GGA-PBEsol run on Ti on a Si site at the Σ5 (210)[001] symmetric tilt grain boundary of CaF2-type NiSi2, one solute per 1.30 nm² of boundary area (remark: not checked against measurements; the solute relaxes over 1 Å off that site) finished: segregation energy from a substitutional site in bulk NiSi2 (negative if bound) (most stable site) = -0.81 eV